Calculated properties

r²SCAN+U run on SrCaSi (No. 62) finished: bulk modulus B0 = 37 GPa
Boltzmann equation in r²SCAN+U run on Cu₃MgFe₂O₈ (No. 12), temperature: 300, grain: 20 finished: r2SCAN+U BTE mode-averaged phonon linewidth normalized by frequency at 300 K = 1.18 %, κC/(κP + κC) at T = 300 K (r2SCAN+U phonon BTE) = 2.49 %
PET-MAD scaled to r²SCAN, in a cluster expansion on structures that the potential relaxed and DFT didn't run on PaIr3 (Pm-3m) finished: fractional antisite occupancy at 1000 K from a cluster expansion fitted to a machine-learning interatomic potential and scaled to DFT = 0.0 %, energy of ordering from an MLFF-trained cluster expansion scaled to density functional theory = 624 meV/atom
r2SCAN run on ordered InTe₀.₅Se₀.₅ (No. 187) finished: theoretical density = 5.33 g/cm³, formation energy with respect to competing phases = 20 meV/atom, E_coh = 2.96 eV per atom
HSE06+D3 run on NbI2Cl2 (Immm) finished: calculated band-gap energy = 1.9 eV
Boltzmann equation in r²SCAN, with Sb's mass set to 74.9 run on ordered Ga₀.₅Al₀.₅Sb (No. 160), temperature: 300, mass of: Sb, mass: 74.9 finished: κl,avg (300 K, BTE, r2SCAN, mass of one element modified) = 31.82 W/m·K, r2SCAN Boltzmann-transport lattice thermal conductivity κl along the best-conducting direction at 300 K after mass substitution on one element = 33.86 W/m·K, lowest directional κL at 300 K (r2SCAN, phonon BTE, mass of one element altered) = 27.74 W/m·K, ratio of maximum to minimum directional lattice thermal conductivity at 300 K from the Boltzmann transport equation with r2SCAN and an altered atomic mass for one element = 1.22, isotopically pure average lattice thermal conductivity at 300 K (r2SCAN, BTE, one element's mass changed) = 32.52 W/m·K, average frequency-normalised phonon broadening at 300 K from Boltzmann transport in r2SCAN with a modified mass for one element = 0.42 %
TASK run on Ca3N2 (P-3m1) finished: calculated min. direct gap minus Eg (TASK mGGA) = 0.36 eV
Meep, on r²SCAN run on Ni₃AlO₆ (No. 164) finished: WGP extinction ratio at 248 nm = 19.3 dB, wire-grid polarizer transmittance at 248 nm = 45 %